Calculated properties

Ta8Sn (I4/mmm) / PET-OMat-S (machine-learned potential) / lowest zone-centre optic mode frequency (negative when imaginary) 60.49 1/cm
Fe2CoNiGe8 (Immm), -0.8% biaxial strain in the (010) plane / GGA-PBEsol / first-shell Ni bond distance (max.) 2.314 angstrom / strain perpendicular to the (010) plane 0.193 %
Ga2Al2B3P7 (R3m) / HSE / calculated min. direct gap 1.669 eV
Ru2IrO6 (P-3m1) / GGA-PBEsol / lowest zone-centre optic mode frequency (negative when imaginary) 158.1 1/cm
Ti6Mn5Al (Immm) / SevenNet-0 (machine-learned potential) / bulk elastic modulus 162 GPa
ordered Ba0.5Sr0.5Ca2PAs (I4mm) / AK13 / calculated min. direct gap 2.723 eV
ordered GaTe0.375Se0.625 (P3m1), ε_biax = +3% in the (0001) plane / r²SCAN+D3(BJ) / elastic strain energy 15.25 meV atom⁻¹ / average in-plane stress (tensile positive) 2.974 GPa
MgCu3S2TeSe (Pm) / PET-OMat-S (machine-learned potential) / lowest zone-centre optic mode frequency (negative when imaginary) 43.70 1/cm